First-principles data

compound & symmetry & case & functional & remark & result \\
\hline
gas-phase DEA reaction AsFCl₂ + e⁻ → AsCl₂⁻ + F & - & - & ωB97M-V//ωB97X-D3(BJ) & not checked against measurements; a ground state's spin is unsure & thermochemical threshold energy at 0 K 2.75 eV \\
ZnF₂(110) plus one ZnF₂ unit & - & reaction ZnCl* + F* + HCl(g) → ZnCl2* + HF(g) at the added Zn atom (originally bonded to 5 F), 1.65 nm² cell & ωB97M-V//r2SCAN+rVV10 & not checked against measurements & reaction energy of the ligand's uptake -0.34 eV \\
Cu-site Ti in amorphous Cu₅₀Ta₅₀ & - & mean over sites & PBEsol on r2SCAN geometries & not checked against measurements; a learned potential made the glass; only 2 sites gave a value & substitution energy (against bulk Ti and bulk Cu) 0.17 eV \\
gas-phase dissociative ionization e⁻ + SiH2(NMe2)2 → SiH2(NMe2) + NMe2⁺ + 2 e⁻ & - & - & ωB97M-V//ωB97X-D3(BJ) & not checked against measurements; a ground state's spin is unsure; the ion is taken intact, though it has a lower isomer & thermochemical threshold energy at 0 K 12.81 eV \\
Ge + La system (two neutral atoms in free space) & - & lowest electronic state found, relative to the separate atoms & scalar-relativistic CCSD(T) & not checked against measurements; less sure, as one determinant describes the pair poorly & interaction energy (0.8 Å apart) 512.5 eV; interaction energy (1.5 Å apart) 27.37 eV; interaction energy (1.6 Å apart) 17.63 eV \\
Ru(0001), with a quarter layer of O in hcp hollows (2×2) & - & surface Ru atom (bonded to 9 Ru, and to I and Hf of the adsorbate; 1.1 Å below the adsorbate-free surface's top heavy atom; one of 2 alike) beside intact adsorbed HfI4, coverage 0.99 per nm² & r2SCAN on r2SCAN+rVV10 geometries & partly dissociated, with a bond stretched by over 18%; a bond of the surface opens & Bader charge of Ru (ground state) -0.09 e; Bader charge of Ru (with the core hole, counting its charge) -0.35 e \\
protonolysis reaction MoCl₄ + CH₃CH(CH₃)OH → Mo(CH₃CH(CH₃)O)Cl₃ + HCl in the gas phase & - & - & ωB97M-V//ωB97X-D3(BJ) & this method missed its lab check on activation energies; the saddle lies below the separated products & activation enthalpy at 298 K (from separated reactants, triplet path) -14.7 kJ/mol \\
4H-carborundum & - & Be-on-C substitution (Be_C), 4H polytype, quasi-cubic (k) C site, charge -2, no free-carrier scattering, averaged over directions & HSE06 (partly with r2SCAN force constants) + T-matrix and Boltzmann transport & the same calculation in r2SCAN missed its lab check on dopants that give free carriers; the defect's scattering is probably a little low; the change in the bonds probably reaches beyond the atoms calculated & lattice thermal conductivity at 300 K (1e17 defects/cm³) 471 W/(m K); lattice thermal conductivity at 300 K (1e18 defects/cm³) 466 W/(m K); lattice thermal conductivity at 300 K (1e19 defects/cm³) 429 W/(m K); lattice thermal conductivity at 300 K (1e20 defects/cm³) 290 W/(m K); lattice thermal conductivity at 300 K (1e21 defects/cm³) 131 W/(m K) \\
gas-phase reaction Zn(OMe)2 → Zn(OMe) + OMe & - & - & PBE0-D3(BJ) & not checked against measurements & bond dissociation enthalpy at 298 K 319.2 kJ/mol; reaction entropy at 298 K and 1 bar 161 J/(mol K) \\
reaction ZrF₃(OH)(g) + e⁻ → ZrF₃⁺(g) + OH(g) + 2e⁻ & - & - & CCSD(T)//ωB97X-D3(BJ) & not checked against measurements & thermochemical threshold energy at 0 K 13.53 eV \\
monoclinic YAl₃N₄ & No. 8 & La-on-Y substitution (La_Y), an ordered alloy & DD-RSH-CAM & less sure for a partly filled d or f shell & transition level above valence band (+1/0) 1.00 eV; transition level below conduction band (+1/0) 3.27 eV \\
anatase (titanium(IV) oxide) & - & Be-on-Ti substitution (Be_Ti) & DFT (r2SCAN) & the spin is unsure; this charge state isn't settled & local moment on the Be atom (charge +4, in its PAW sphere) -0.01 μB; local moment on the Be atom (charge +1, in its PAW sphere) -0.01 μB \\